Computed values

Compound, System, Functional, Remark, Initial-state oxygen 1s core-electron binding energy minus its mean value in the film without defects [eV], "Initial-state contribution to the O 1s binding energy shift, referenced to the same atom with no defect present [eV]"
a-InGaZnO4, "O atom (bonded to 1 In and 2 Ga; 3.00 Å from the defect) at an O vacancy holding one H (charge +1; as H on metal; the missing O was bonded to 2 In and 1 Ga; nearest metals Ga at 1.9 Å, In at 2.1 Å, In at 2.7 Å, In at 3.5 Å and In at 3.6 Å)", r²SCAN, "not checked against measurements; a learned potential made the glass; without the cell's charged background, about 0.2 eV higher per unit of positive charge; with the core hole its sign may differ", 0.35, 0.11